{"formula": "antipolar orthorhombic Pbca ZrO2 with a gadolinium cation fraction of 6.25% and a compensating oxygen-vacancy concentration of 1.56% of O sites", "case": "polar-phase (001) in-plane lattice, ε_∥ = -1%, this phase in its lowest-energy epitaxial orientation, single quasirandom Zr30Gd2O63 supercell", "xc": "HSE06 on r2SCAN+rVV10 geometries", "remark": "not checked against measurements", "relative energy with respect to the ferroelectric Pca2_1 film [meV per formula unit]": -4.5}
{"formula": "monoclinic (P21/c) Hf0.5Zr0.5O2 with Ge on 6.25% of the cation sites", "case": "clamped to the polar phase's (111) plane at +1% biaxial strain, in its own lowest orientation, one quasi-random Hf15Zr15Ge2O64 cell", "xc": "DFT-LDA", "remark": "not checked against measurements; the monoclinic phase is strongly distorted", "relative energy with respect to the ferroelectric Pca2_1 film [meV per formula unit]": 47.7}
{"formula": "tetragonal (P42/nmc) Hf0.5Zr0.5O2 with Sc on 6.25% of the cation sites and compensating vacancies on 1.56% of the O sites", "case": "clamped to the polar phase's (111) plane at -1% biaxial strain, in its own lowest orientation, one quasi-random Hf15Zr15Sc2O63 cell", "xc": "DFT-LDA", "remark": "the same calculation in r2SCAN+rVV10 missed its lab check", "relative energy with respect to the ferroelectric Pca2_1 film [meV per formula unit]": 14.4}
{"formula": "O-deficient, Sr-doped monoclinic ZrO2 (P21/c), 3.12% of cation sites holding Sr and 1.56% of O sites empty for charge neutrality", "case": "polar-phase (001) in-plane lattice, ε_∥ = 0%, this phase in its lowest-energy epitaxial orientation, single quasirandom Zr31SrO63 supercell", "xc": "DFT (PBEsol)", "remark": "not checked against measurements", "relative energy with respect to the ferroelectric Pca2_1 film [meV per formula unit]": -34.5}
{"formula": "polar orthorhombic (Pca21) ZrO2 with Ba on 3.12% of the cation sites and compensating vacancies on 1.56% of the O sites", "case": "polar-phase (111) in-plane lattice, ε_∥ = -1%, this phase in its lowest-energy epitaxial orientation, single quasirandom Zr31BaO63 supercell", "xc": "HSE06 on r2SCAN+rVV10 geometries", "remark": "not checked against measurements", "relative energy with respect to the ferroelectric Pca2_1 film [meV per formula unit]": 0.0}
{"formula": "P21/c monoclinic phase of ZrO2 with Y dopants on 6.25% of cation sites and Ta co-dopants on 6.25%", "case": "polar-phase (001) in-plane lattice, ε_∥ = -2%, this phase in its lowest-energy epitaxial orientation, single quasirandom Zr28Y2Ta2O64 supercell", "xc": "r2SCAN meta-GGA", "remark": "not checked against measurements", "relative energy with respect to the ferroelectric Pca2_1 film [meV per formula unit]": -35.2}
{"formula": "antipolar orthorhombic Pbca HfO2 with a barium cation fraction of 3.12% and a compensating oxygen-vacancy concentration of 1.56% of O sites", "case": "polar-phase (001) in-plane lattice, ε_∥ = -2%, this phase in its lowest-energy epitaxial orientation, single quasirandom Hf31BaO63 supercell", "xc": "r2SCAN+rVV10", "remark": "not checked against measurements", "relative energy with respect to the ferroelectric Pca2_1 film [meV per formula unit]": -49.9}
{"formula": "antipolar orthorhombic (Pbca) ZrO2 with Ce on 6.25% of the cation sites", "case": "clamped to the polar phase's (111) plane at +3% biaxial strain, in its own lowest orientation, one quasi-random Zr30Ce2O64 cell", "xc": "DFT (PBEsol)", "remark": "not checked against measurements", "relative energy with respect to the ferroelectric Pca2_1 film [meV per formula unit]": 4.2}
{"formula": "ZrO2 in the tetragonal P42/nmc phase with 6.25% silicon substitution on the cation sublattice", "case": "polar-phase (001) in-plane lattice, ε_∥ = -2%, this phase in its lowest-energy epitaxial orientation, single quasirandom Zr30Si2O64 supercell", "xc": "HSE06 on r2SCAN+rVV10 geometries", "remark": "the same calculation in r2SCAN+rVV10 missed its lab check", "relative energy with respect to the ferroelectric Pca2_1 film [meV per formula unit]": -44.7}
{"formula": "P21/c monoclinic phase of ZrO2 with Ge dopants occupying 6.25% of cation sites", "case": "polar-phase (001) in-plane lattice, ε_∥ = -3%, this phase in its lowest-energy epitaxial orientation, single quasirandom Zr30Ge2O64 supercell", "xc": "DFT (PBEsol)", "remark": "not checked against measurements", "relative energy with respect to the ferroelectric Pca2_1 film [meV per formula unit]": -53.5}
{"formula": "monoclinic (P21/c) Hf0.5Zr0.5O2 with Ca on 3.12% of the cation sites and compensating vacancies on 1.56% of the O sites", "case": "clamped to the polar phase's (001) plane at -2% biaxial strain, in its own lowest orientation, one quasi-random Zr16Hf15CaO63 cell", "xc": "DFT (PBEsol)", "remark": "not checked against measurements", "relative energy with respect to the ferroelectric Pca2_1 film [meV per formula unit]": -35.8}
{"formula": "antipolar orthorhombic (Pbca) ZrO2 with Ca on 3.12% of the cation sites and compensating vacancies on 1.56% of the O sites", "case": "clamped to the polar phase's (111) plane at 0% biaxial strain, in its own lowest orientation, one quasi-random Zr31CaO63 cell", "xc": "DFT-LDA", "remark": "not checked against measurements", "relative energy with respect to the ferroelectric Pca2_1 film [meV per formula unit]": -10.3}
{"formula": "polar orthorhombic (Pca21) ZrO2 with Sc on 6.25% of the cation sites and compensating vacancies on 1.56% of the O sites", "case": "polar-phase (111) in-plane lattice, ε_∥ = +3%, this phase in its lowest-energy epitaxial orientation, single quasirandom Zr30Sc2O63 supercell", "xc": "HSE06 on r2SCAN+rVV10 geometries", "remark": "not checked against measurements; the polar phase is strongly distorted; the best-oriented polar phase is strongly distorted", "relative energy with respect to the ferroelectric Pca2_1 film [meV per formula unit]": 0.0}
{"formula": "antipolar orthorhombic (Pbca) ZrO2", "case": "clamped to the polar phase's (001) plane at -1% biaxial strain, in its own lowest orientation", "xc": "r2SCAN+rVV10", "remark": "not checked against measurements", "relative energy with respect to the ferroelectric Pca2_1 film [meV per formula unit]": -19.5}
{"formula": "HfO2 in the tetragonal P42/nmc structure with Mg replacing 3.12% of the cations, charge-balanced by vacancies on 1.56% of the O sites", "case": "polar-phase (001) in-plane lattice, ε_∥ = +1%, this phase in its lowest-energy epitaxial orientation, single quasirandom Hf31MgO63 supercell", "xc": "DFT (PBEsol)", "remark": "the same calculation in r2SCAN+rVV10 missed its lab check; the tetragonal cell is distorted, and is tetragonal only on average", "relative energy with respect to the ferroelectric Pca2_1 film [meV per formula unit]": 56.4}
{"formula": "Si-doped antipolar orthorhombic Pbca HfO2 with 6.25% of the cation sites occupied by Si", "case": "polar-phase (001) in-plane lattice, ε_∥ = +1%, this phase in its lowest-energy epitaxial orientation, single quasirandom Hf30Si2O64 supercell", "xc": "DFT-LDA", "remark": "not checked against measurements; the polar phase is strongly distorted", "relative energy with respect to the ferroelectric Pca2_1 film [meV per formula unit]": 22.7}
{"formula": "tetragonal (P42/nmc) HfO2", "case": "clamped to the polar phase's (001) plane at +1% biaxial strain, in its own lowest orientation", "xc": "DFT (PBEsol)", "remark": "the same calculation in r2SCAN+rVV10 missed its lab check", "relative energy with respect to the ferroelectric Pca2_1 film [meV per formula unit]": 81.9}
{"formula": "tetragonal (P42/nmc) Hf0.5Zr0.5O2 with Ti on 6.25% of the cation sites", "case": "clamped to the polar phase's (111) plane at -3% biaxial strain, in its own lowest orientation, one quasi-random Hf15Zr15Ti2O64 cell", "xc": "HSE06 on r2SCAN+rVV10 geometries", "remark": "the same calculation in r2SCAN+rVV10 missed its lab check; the tetragonal cell is distorted, and is tetragonal only on average", "relative energy with respect to the ferroelectric Pca2_1 film [meV per formula unit]": -48.4}
{"formula": "polar orthorhombic (Pca21) Hf0.5Zr0.5O2 with Mg on 3.12% of the cation sites and compensating vacancies on 1.56% of the O sites", "case": "polar-phase (111) in-plane lattice, ε_∥ = -3%, this phase in its lowest-energy epitaxial orientation, single quasirandom Zr16Hf15MgO63 supercell", "xc": "r2SCAN+rVV10", "remark": "not checked against measurements", "relative energy with respect to the ferroelectric Pca2_1 film [meV per formula unit]": 0.0}
{"formula": "antipolar orthorhombic Pbca HfO2 with a calcium cation fraction of 3.12% and a compensating oxygen-vacancy concentration of 1.56% of O sites", "case": "polar-phase (111) in-plane lattice, ε_∥ = -3%, this phase in its lowest-energy epitaxial orientation, single quasirandom Hf31CaO63 supercell", "xc": "DFT (PBEsol)", "remark": "not checked against measurements", "relative energy with respect to the ferroelectric Pca2_1 film [meV per formula unit]": -25.1}
{"formula": "O-deficient, Al-doped monoclinic Hf0.5Zr0.5O2 (P21/c), 6.25% of cation sites holding Al and 1.56% of O sites empty for charge neutrality", "case": "polar-phase (111) in-plane lattice, ε_∥ = -1%, this phase in its lowest-energy epitaxial orientation, single quasirandom Hf15Zr15Al2O63 supercell", "xc": "HSE06 on r2SCAN+rVV10 geometries", "remark": "not checked against measurements; the monoclinic phase is strongly distorted", "relative energy with respect to the ferroelectric Pca2_1 film [meV per formula unit]": -22.1}
{"formula": "polar orthorhombic (Pca21) ZrO2 with Mg on 3.12% of the cation sites and compensating vacancies on 1.56% of the O sites", "case": "polar-phase (111) in-plane lattice, ε_∥ = +1%, this phase in its lowest-energy epitaxial orientation, single quasirandom Zr31MgO63 supercell", "xc": "r2SCAN+rVV10", "remark": "not checked against measurements", "relative energy with respect to the ferroelectric Pca2_1 film [meV per formula unit]": 0.0}
{"formula": "antipolar orthorhombic Pbca Hf0.5Zr0.5O2", "case": "polar-phase (001) in-plane lattice, ε_∥ = 0%, this phase in its lowest-energy epitaxial orientation, single quasirandom Hf16Zr16O64 supercell", "xc": "HSE06 on r2SCAN+rVV10 geometries", "remark": "not checked against measurements", "relative energy with respect to the ferroelectric Pca2_1 film [meV per formula unit]": -9.0}
{"formula": "Ce-doped antipolar orthorhombic Pbca HfO2 with 6.25% of the cation sites occupied by Ce", "case": "polar-phase (001) in-plane lattice, ε_∥ = -3%, this phase in its lowest-energy epitaxial orientation, single quasirandom Hf30Ce2O64 supercell", "xc": "r2SCAN+rVV10", "remark": "not checked against measurements", "relative energy with respect to the ferroelectric Pca2_1 film [meV per formula unit]": -90.4}
{"formula": "antipolar Pbca phase of HfO2 with uncompensated oxygen vacancies at 3.12% of the oxygen sites", "case": "epitaxially matched to polar-phase (001) at 0% in-plane biaxial strain, oriented to minimize its own energy, Hf32O62 cell", "xc": "DFT-LDA", "remark": "not checked against measurements", "relative energy with respect to the ferroelectric Pca2_1 film [meV per formula unit]": -20.1}
{"formula": "O-deficient, Al-doped monoclinic ZrO2 (P21/c), 6.25% of cation sites holding Al and 1.56% of O sites empty for charge neutrality", "case": "polar-phase (001) in-plane lattice, ε_∥ = -3%, this phase in its lowest-energy epitaxial orientation, single quasirandom Zr30Al2O63 supercell", "xc": "r2SCAN+rVV10", "remark": "not checked against measurements", "relative energy with respect to the ferroelectric Pca2_1 film [meV per formula unit]": -21.4}
{"formula": "O-deficient, Y-doped monoclinic Hf0.5Zr0.5O2 (P21/c), 6.25% of cation sites holding Y and 1.56% of O sites empty for charge neutrality", "case": "polar-phase (001) in-plane lattice, ε_∥ = 0%, this phase in its lowest-energy epitaxial orientation, single quasirandom Hf15Zr15Y2O63 supercell", "xc": "r2SCAN meta-GGA", "remark": "not checked against measurements", "relative energy with respect to the ferroelectric Pca2_1 film [meV per formula unit]": -35.0}
{"formula": "tetragonal (P42/nmc) HfO2 with Ti on 6.25% of the cation sites", "case": "clamped to the polar phase's (111) plane at +2% biaxial strain, in its own lowest orientation, one quasi-random Hf30Ti2O64 cell", "xc": "DFT (PBEsol)", "remark": "the same calculation in r2SCAN+rVV10 missed its lab check; the tetragonal cell is distorted, and is tetragonal only on average", "relative energy with respect to the ferroelectric Pca2_1 film [meV per formula unit]": 31.0}
{"formula": "O-deficient, La-doped monoclinic Hf0.5Zr0.5O2 (P21/c), 6.25% of cation sites holding La and 1.56% of O sites empty for charge neutrality", "case": "polar-phase (001) in-plane lattice, ε_∥ = 0%, this phase in its lowest-energy epitaxial orientation, single quasirandom Hf15Zr15La2O63 supercell", "xc": "r2SCAN+rVV10", "remark": "not checked against measurements", "relative energy with respect to the ferroelectric Pca2_1 film [meV per formula unit]": -8.3}
{"formula": "antipolar orthorhombic Pbca Hf0.5Zr0.5O2 with a gadolinium cation fraction of 6.25% and a compensating oxygen-vacancy concentration of 1.56% of O sites", "case": "polar-phase (001) in-plane lattice, ε_∥ = -1%, this phase in its lowest-energy epitaxial orientation, single quasirandom Hf15Zr15Gd2O63 supercell", "xc": "HSE06 on r2SCAN+rVV10 geometries", "remark": "not checked against measurements", "relative energy with respect to the ferroelectric Pca2_1 film [meV per formula unit]": -12.3}
{"formula": "P21/c monoclinic phase of Hf0.5Zr0.5O2 with Ce dopants occupying 6.25% of cation sites", "case": "polar-phase (001) in-plane lattice, ε_∥ = -1%, this phase in its lowest-energy epitaxial orientation, single quasirandom Hf15Zr15Ce2O64 supercell", "xc": "DFT (PBEsol)", "remark": "not checked against measurements", "relative energy with respect to the ferroelectric Pca2_1 film [meV per formula unit]": -32.4}
{"formula": "polar orthorhombic (Pca21) HfO2 with Sr on 3.12% of the cation sites and compensating vacancies on 1.56% of the O sites", "case": "polar-phase (111) in-plane lattice, ε_∥ = +1%, this phase in its lowest-energy epitaxial orientation, single quasirandom Hf31SrO63 supercell", "xc": "HSE06 on r2SCAN+rVV10 geometries", "remark": "not checked against measurements", "relative energy with respect to the ferroelectric Pca2_1 film [meV per formula unit]": 0.0}